First-principles data

LaSc2N3 [No. 164]
functional: HSE
calculated band gap: 0.64 eV